r2SCAN + Boltzmann transport with a constant mean free path gives La2CuGe6 (Amm2) (r2SCAN structure, axes b < a < c) (remark: not checked against measurements) a transverse orbital magnetoresistance ratio averaged over three axes for field times mean free path of 100 T nm of 3.8 %, a transverse orbital magnetoresistance ratio averaged over three axes for field times mean free path of 1000 T nm of 95 %, a longitudinal orbital MR ratio [ρ(B) − ρ(0)]/ρ(0) at Bℓ = 100 T nm, three-axis mean of 1.5 % and a longitudinal orbital MR ratio [ρ(B) − ρ(0)]/ρ(0) at Bℓ = 1000 T nm, three-axis mean of 19 %.

r2SCAN with spin–orbit coupling + Boltzmann transport with a constant mean free path gives hexagonal TlMo$_{3}$Te$_{3}$ (P6$_{3}$/m) (after r2SCAN structural relaxation) (remark: not checked against measurements; without dispersion, so weakly bound layers or chains may lie too far apart; its Fermi surface is small, so slight doping could change this greatly) a transverse orbital magnetoresistance ratio averaged over three axes for field times mean free path of 100 T nm of 5.0 %, a transverse orbital magnetoresistance ratio averaged over three axes for field times mean free path of 1000 T nm of 76 %, a longitudinal orbital MR ratio [ρ(B) − ρ(0)]/ρ(0) at Bℓ = 100 T nm, three-axis mean of 4.0 % and a longitudinal orbital MR ratio [ρ(B) − ρ(0)]/ρ(0) at Bℓ = 1000 T nm, three-axis mean of 20 %.

PBEsol + Boltzmann transport with a constant mean free path predicts that Hf2CuSb3 (P-4m2) (r2SCAN structure) (remark: not checked against measurements) has a transverse orbital magnetoresistance ratio averaged over three axes for field times mean free path of 100 T nm of 1.4 %, a transverse orbital magnetoresistance ratio averaged over three axes for field times mean free path of 1000 T nm of 47 %, a longitudinal orbital MR ratio [ρ(B) − ρ(0)]/ρ(0) at Bℓ = 100 T nm, three-axis mean of 0.53 % and a longitudinal orbital MR ratio [ρ(B) − ρ(0)]/ρ(0) at Bℓ = 1000 T nm, three-axis mean of 7.6 %.

r2SCAN with spin–orbit coupling + Boltzmann transport with a constant mean free path predicts that tetragonal BaAuSn$_{3}$ (I4mm) (after r2SCAN structural relaxation) (remark: not checked against measurements) has a transverse orbital magnetoresistance ratio averaged over three axes for field times mean free path of 100 T nm of 1.0 %, a transverse orbital magnetoresistance ratio averaged over three axes for field times mean free path of 1000 T nm of 19 %, a longitudinal orbital MR ratio [ρ(B) − ρ(0)]/ρ(0) at Bℓ = 100 T nm, three-axis mean of 0.26 % and a longitudinal orbital MR ratio [ρ(B) − ρ(0)]/ρ(0) at Bℓ = 1000 T nm, three-axis mean of 2.9 %.